Calculated properties

We ran DFT-r2SCAN on tetragonal GaInAu2Y [P4/nmm] and found that its volume per atom is 21 Å^3/atom.
We ran DFT-r2SCAN on orthorhombic Ag2PtCa5 [Pbam] and found that its ε2 at 0.5 eV excluding the intraband (Drude) term is 63, its ε2 at 0.75 eV excluding the intraband (Drude) term is 47, its ε2 at 1 eV excluding the intraband (Drude) term is 35, its ε2 at 1.25 eV excluding the intraband (Drude) term is 24, its ε2 at 1.5 eV excluding the intraband (Drude) term is 17 and its ε2 at 2 eV excluding the intraband (Drude) term is 7.8.
When monoclinic Ba2P7I [P2_1/m] is calculated with r²SCAN+rVV10, the electron effective mass for density of states calculations is 1.6 m0, the effective DOS Nc (T = 300 K) is 5.1e+19 cm^-3, the energy separation to the next conduction band is 0.00 eV, the effective mass (holes) is 0.80 m0, the mh* (DOS) is 2.3 m0 and the effective density of states in the valence band at 300 K is 8.9e+19 cm^-3.
We ran DFT-r2SCAN on cubic ZnRhRuSi [F-43m] and found that its distance between the nearest rhodium and zinc atoms is 2.55 Å, its distance between the nearest ruthenium and silicon atoms is 2.55 Å and its distance between the nearest ruthenium and zinc atoms is 2.55 Å.
When cubic PdIrV6 [Pm-3] is calculated with DFT-r2SCAN, the V–V nearest-neighbor distance is 2.36 Å, the distance between the nearest vanadium and iridium atoms is 2.66 Å and the distance between the nearest vanadium and palladium atoms is 2.67 Å.
We ran DFT-r2SCAN on Au4Sn2BiSb [I4/mmm] and found that its free-carrier plasma energy without interband screening is 8.86 eV, its minimum principal-axis bare plasma energy ħω_p,min is 8.16 eV, its energy of the lowest plasmon mode is 9.90 eV, its −ε′/ε″ (633 nm) is 1.0, its solar energy absorption of an opaque layer is 15 % and its luminous transmittance of a 10 nm thick film is 14 %.
We ran DFT-r2SCAN on Sc4RhCu2Ga [R-3m] and found that its distance between the nearest scandium and rhodium atoms is 2.74 Å, its distance between the nearest scandium and copper atoms is 2.77 Å and its distance between the nearest scandium and gallium atoms is 2.85 Å.
When orthorhombic LiHfCO7P [Pmn2_1] is calculated with DFT-r2SCAN, the formation enthalpy is -2.5 eV atom⁻¹.
When orthorhombic In3Nb2Hf3 [Immm] is calculated with DFT-r2SCAN, the ρλ figure of merit along the worst transport axis is 24.7 ×10⁻¹⁶ Ω m².
When orthorhombic Sn3Nb12Sb [Pmmm] is calculated with DFT-r2SCAN, the real part of the dielectric function at 633 nm is 1.5 and the imaginary part of the dielectric constant at a wavelength of 633 nm is 27.
When monoclinic Ga3Ca2Si [Cm] is calculated with DFT-r2SCAN, the ε2 at 3 eV excluding the intraband (Drude) term is 18 and the ε2 at 5 eV excluding the intraband (Drude) term is 5.1.
When Ca2TiIr4Ge3 [P-4m2] is calculated with DFT-r2SCAN, the average interband ε₂ between 800 and 2500 nm is 25.
When monoclinic NbSr7Si2N9 [P2_1/m] is calculated with r²SCAN shifted to the HSE06 gap, the static refractive index n(0) is 2.26, the high-frequency dielectric constant is 5.12, the n(589 nm) is 2.39, the long-wavelength refractive-index anisotropy is 0.074, the Δn(589 nm) is 0.129 and the direct optical absorption onset E_onset at 1 μm⁻¹ is 2.73 eV.
When cubic Ga6MnY2 [Fm-3m] is calculated with r²SCAN+SOC, the spin contribution to the magnetization is 0.18 T.
When BaZnGa2Sn [Imm2] is calculated with DFT-r2SCAN, the average Ba Bader charge is 1.23 e, the average Zn Bader charge is -0.20 e, the average Ga Bader charge is -0.33 e and the average Sn Bader charge is -0.36 e.
We ran DFT-r2SCAN on monoclinic Zn5Ag6 [C2/m] and found that its 4d-projected electron count per Ag site in the occupied bands is 9.9, its silver 4d band centre (filled states only, Fermi level at zero) is -5.19 eV, its 3d-projected electron count per Zn site in the occupied bands is 10 and its zinc 3d band centre (filled states only, Fermi level at zero) is -7.79 eV.
We ran r²SCAN shifted to the HSE06 gap on tetragonal SnZn2GeN4 [I-4] and found that its calculated energy difference ΔE (absorption onset minus band gap) is 0.01 eV, its direct optical absorption onset E_onset at 10 μm⁻¹ is 3.06 eV, its direct absorption coefficient at 589 nm is 2.8 per μm and its maximum theoretical PV efficiency for a 0.5-micrometer-thick absorber (direct absorption only) is 21.6 %.
We ran DFT-r2SCAN on Fe2Pt8Ag [C2/m] and found that its magnitude of the spin contribution to the iron magnetic moment in the presence of SOC is 3.45 μB and its net μ_spin (SOC) is 8.88 μB per formula unit.
When tetragonal C10H16N8O3 [I4_1] is calculated with r²SCAN+rVV10 shifted to the HSE06 gap, the static refractive index n(0) is 1.74, the high-frequency dielectric constant is 3.03, the n(589 nm) is 1.79, the long-wavelength refractive-index anisotropy is 0.226, the Δn(589 nm) is 0.270 and the Abbe number is 21.
When tetragonal CuRhHf2 [P4/mmm] is calculated with DFT-r2SCAN, the Fermi-level DOS including spin-orbit effects is 0.72 per eV per atom and the cohesive energy including spin-orbit coupling is 5.81 eV atom⁻¹.
When monoclinic Mg3Ra2H10 [C2/m] is calculated with DFT-r2SCAN, the average Ra Bader charge is 1.49 e, the average Mg Bader charge is 1.66 e and the average H Bader charge is -0.80 e.
We ran DFT-r2SCAN on tetragonal Ir2TaTiY [I-4m2] and found that its Y 4d partial density of states at the Fermi level per eV per Y atom is 0.91, its Ti 3d partial density of states at the Fermi level per eV per Ti atom is 0.72, its Ta 5d partial density of states at the Fermi level per eV per Ta atom is 0.58 and its Ir 5d partial density of states at the Fermi level per eV per Ir atom is 0.20.
We ran DFT-r2SCAN on monoclinic AcO2H2Br [P2_1/m] and found that its mn* at 18° to the bc-plane normal is 0.35 m0 and its electron effective mass perpendicular to that direction is 0.34 m0.
When hexagonal V2K3Cl9 [P6_3/mmc] is calculated with r²SCAN+U+rVV10, the formation enthalpy is -1.8 eV atom⁻¹.